Calculated properties

| compound | system | theory | shortest C–Al interatomic distance involving the solute [Å] | shortest C–Rh interatomic distance involving the solute [Å] | Bader charge on the C solute atom [e] | atomic volume of the C solute (Voronoi) [Å^3] |
|---|---|---|---|---|---|---|
| interstitial carbon impurity at the Σ5 (310)[001] symmetric tilt grain boundary of CsCl-type RhAl | lowest-energy site, one solute atom per 0.84 nm² | DFT-r2SCAN | 2.16 | 2.26 | -2.44 | 9.6 |